Simulation summary

Nb2VN3 (R32, #155) / DFT (PBEsol) / DOS within ~0.4 eV of EF: 0.192 states/eV per atom
OsRuAl4 (Pmc21, #26) / rMGGAC / DOS within ~0.4 eV of EF: 0.360 states/eV per atom
Ru2GeSn (P4/mmm, #123), neutral ruthenium monovacancy, 32-atom simulation cell / HISS / DOS within ~0.4 eV of EF: 0.188 states/eV per atom
PtCo2NiGe4 (Pm, #6) / r2SCAN meta-GGA / DOS within ~0.4 eV of EF: 0.338 states/eV per atom / mixing enthalpy with respect to Pm PtNi3Ge4 and Pm PtCo3Ge4: -2.964 meV/atom
PtPd2Al (Fmmm, #69), neutral antisite platinum on the aluminum sublattice, 32-atom simulation cell / r2SCAN meta-GGA / DOS within ~0.4 eV of EF: 0.695 states/eV per atom
La2Cu2O5 (Pbam, #55), beryllium on the copper site, on 1 of 8 sublattice sites / DFT (PBEsol) / DOS within ~0.4 eV of EF: 0.226 states/eV per atom
Hf2ZrVN4 (R3m, #160) / optB88-vdW / DOS within ~0.4 eV of EF: 0.497 states/eV per atom
Nb5Pt (Cmmm, #65) / DFT (PBEsol) / DOS within ~0.4 eV of EF: 0.855 states/eV per atom
L12 Ni3Ge (Pm-3m), Sb substituting for Ni, 1 in 24 / HSE06 hybrid DFT (remark: doubtful: the average over energy may be far from the value at the Fermi level itself, and can even change the other way) / DOS within ~0.4 eV of EF: 0.386 states/eV per atom
Mo2Si3C5 (Imm2, #44) / r2SCAN meta-GGA / DOS within ~0.4 eV of EF: 0.302 states/eV per atom
TiMo3S7Te (P3m1, #156), scandium on the molybdenum site (site 3 of 3), on 1 of 9 sublattice sites / r²SCAN+rVV10 / DOS within ~0.4 eV of EF: 0.296 states/eV per atom / spin polarization around the Fermi energy: 25.27 % / net magnetic moment of the simulation cell (spin only): 1.817 μ_B / largest single-site spin moment (m_max): 0.447 μ_B
NdCoSi3 (I4mm, #107) / r2SCAN meta-GGA / DOS within ~0.4 eV of EF: 0.765 states/eV per atom / spin polarization around the Fermi energy: 59.88 % / largest single-site spin moment (m_max): 3.168 μ_B
TiCo4Al5 (P4/mmm, #123), neutral antisite titanium on the cobalt sublattice (site 2 of 2), 40-atom simulation cell / HSE06 hybrid DFT / DOS within ~0.4 eV of EF: 0.346 states/eV per atom
MgCoZn11 (P-1, #2), neutral zinc monovacancy (next to 1 Co, 2 Mg and 9 Zn), 26-atom simulation cell / v2-sregTM / DOS within ~0.4 eV of EF: 0.345 states/eV per atom
ScIrO4 (P21/c) / optB86b-vdW / DOS within ~0.4 eV of EF: 0.588 states/eV per atom
IrPtCuAl (F-43m, #216), gold on the platinum site, on 1 of 8 sublattice sites / HSE03 / DOS within ~0.4 eV of EF: 0.244 states/eV per atom
Co15ReFe16 (Fm-3m) / r²SCAN+rVV10 / DOS within ~0.4 eV of EF: 0.472 states/eV per atom / spin polarization around the Fermi energy: -37.10 % / largest single-site spin moment (m_max): 3.120 μ_B
TiCr2 (Fd-3m) / PBEsol+SOC / DOS within ~0.4 eV of EF: 0.659 states/eV per atom
NiAlGe (F-43m, #216), palladium on the nickel site, on 1 of 8 sublattice sites / MS-B86bl / DOS within ~0.4 eV of EF: 0.317 states/eV per atom
CrMn2Co (P4/mmm, #123), neutral antisite chromium on the cobalt sublattice, 32-atom simulation cell / r2SCAN meta-GGA (remark: doubtful) / DOS within ~0.4 eV of EF: 0.359 states/eV per atom / spin polarization around the Fermi energy: 66.13 % / net magnetic moment of the simulation cell (spin only): 43.05 μ_B / largest single-site spin moment (m_max): 3.386 μ_B
Y8P3S4 (C2/m, #12), neutral phosphorus monovacancy (site 1 of 2), 30-atom simulation cell / r2SCAN meta-GGA / DOS within ~0.4 eV of EF: 0.405 states/eV per atom
Sc4BiSe2 (P21/m, #11) / HSE06 hybrid DFT / DOS within ~0.4 eV of EF: 0.468 states/eV per atom
Mg6Ir4ZnCdSi4 (Cm, #8) / vdW-DF2 / DOS within ~0.4 eV of EF: 0.230 states/eV per atom
Be2Ru (P63/mmc) / DFT (PBEsol) / DOS within ~0.4 eV of EF: 0.624 states/eV per atom